{"formula": "monoclinic hafnium dioxide", "case": "-2.25% biaxial strain parallel to (001), zero out-of-plane strain", "xc": "DFT-PBEsol", "average nearest-neighbor distance ⟨dNN⟩ [Å]": 2.035, "shortest Hf–neighbor distance in the first coordination shell [Å]": 2.006, "longest Hf–neighbour distance in the first coordination sphere [Å]": 2.193}
{"formula": "TiNbMo₆", "sg": "#123", "case": "[110]–[001] shear strain: +4.5%", "xc": "DFT (r2SCAN)", "average nearest-neighbor distance ⟨dNN⟩ [Å]": 2.699, "shortest Mo–neighbor distance in the first coordination shell [Å]": 2.697, "longest Mo–neighbour distance in the first coordination sphere [Å]": 2.787}
{"formula": "Au₄AlGa₃Te₈", "sg": "#1", "case": "lattice parameters set to Ag₄AlGa₃Te₈ values", "xc": "DFT-PBEsol", "average nearest-neighbor distance ⟨dNN⟩ [Å]": 2.649, "average nearest-neighbor distance at the 5-coordinate Au site [Å]": 2.920}
{"formula": "Fe₉Pt", "sg": "#187", "case": "lattice parameters set to Ru₉Pt values", "xc": "DFT-PBEsol", "average nearest-neighbor distance ⟨dNN⟩ [Å]": 2.634, "average nearest-neighbor distance at the 12-coordinate Fe site [Å]": 2.668}
{"formula": "Ga₃Al₂AsNP₃", "sg": "#20", "case": "+1.5% biaxial strain parallel to (001), zero out-of-plane strain", "xc": "DFT (r2SCAN)", "average nearest-neighbor distance ⟨dNN⟩ [Å]": 2.192, "shortest As–neighbor distance in the first coordination shell [Å]": 2.466, "longest As–neighbour distance in the first coordination sphere [Å]": 2.488}
{"formula": "CoAsO₄", "sg": "#30", "xc": "r2SCAN+rVV10", "remark": "doubtful: two programs disagree under rev-vdW-DF2", "average nearest-neighbor distance ⟨dNN⟩ [Å]": 1.822}
{"formula": "Au₅CoCu₄Bi₂", "sg": "#8", "case": "lattice parameters set to Ni₅CoCu₄Bi₂ values", "xc": "DFT-PBEsol", "average nearest-neighbor distance ⟨dNN⟩ [Å]": 2.489, "average first-shell bond length around the Au site [Å]": 2.643}
{"formula": "BaFeO2H", "sg": "P4/mmm", "case": "spins up-up-down", "xc": "DFT-PBEsol", "average nearest-neighbor distance ⟨dNN⟩ [Å]": 2.085}
{"formula": "Mo4S3SeTe4", "sg": "P3m1", "case": "+3% biaxial strain in the (0001) plane, other dimensions held", "xc": "rev-vdW-DF2", "average nearest-neighbor distance ⟨dNN⟩ [Å]": 2.611, "shortest Mo–neighbor distance in the first coordination shell [Å]": 2.479, "longest Mo–neighbour distance in the first coordination sphere [Å]": 2.721}
{"formula": "manganese diboride", "sg": "#191", "case": "+2.4% strain along [0001], no Poisson relaxation", "xc": "DFT-PBEsol", "average nearest-neighbor distance ⟨dNN⟩ [Å]": 1.906, "shortest Mn–neighbor distance in the first coordination shell [Å]": 2.269, "longest Mn–neighbour distance in the first coordination sphere [Å]": 2.269}
{"formula": "alpha-Bi₂SeO₅", "case": "[001]–[100] shear strain: +5.4%", "xc": "r2SCAN+D3(BJ)", "average nearest-neighbor distance ⟨dNN⟩ [Å]": 1.928, "shortest O–neighbor distance in the first coordination shell [Å]": 1.695, "longest O–neighbour distance in the first coordination sphere [Å]": 2.455}
{"formula": "Ti₂CoNiGe₂", "sg": "#26", "case": "lattice parameters set to Ti₂CoIrGe₂ values", "xc": "DFT (r2SCAN)", "average nearest-neighbor distance ⟨dNN⟩ [Å]": 2.479, "average nearest-neighbor distance at the 12-coordinate Ni site [Å]": 2.706}
{"formula": "Ru₃Ni₂Co₂", "sg": "#166", "case": "lattice parameters set to Ru₃Rh₂Co₂ values", "xc": "DFT-PBEsol", "average nearest-neighbor distance ⟨dNN⟩ [Å]": 2.566, "average nearest-neighbor distance at the 12-coordinate Ni site [Å]": 2.585}
{"formula": "Ni₂PtAl₃", "sg": "#156", "case": "+1% biaxial strain parallel to (101̄0), zero out-of-plane strain", "xc": "DFT (r2SCAN)", "average nearest-neighbor distance ⟨dNN⟩ [Å]": 2.480, "shortest Ni–neighbor distance in the first coordination shell [Å]": 2.427, "longest Ni–neighbour distance in the first coordination sphere [Å]": 2.799}
{"formula": "Pd7Ge", "sg": "Fm-3m", "case": "+2.4% biaxial strain in the (001) plane, other dimensions held", "xc": "DFT (r2SCAN)", "average nearest-neighbor distance ⟨dNN⟩ [Å]": 2.794, "shortest Ge–neighbor distance in the first coordination shell [Å]": 2.794, "longest Ge–neighbour distance in the first coordination sphere [Å]": 2.827}
{"formula": "C₁₂H₄I₄O₂S₄", "sg": "#2", "case": "+1% biaxial strain parallel to (100), zero out-of-plane strain", "xc": "r2SCAN+rVV10", "average nearest-neighbor distance ⟨dNN⟩ [Å]": 1.427, "shortest O–neighbor distance in the first coordination shell [Å]": 1.238, "longest O–neighbour distance in the first coordination sphere [Å]": 1.238}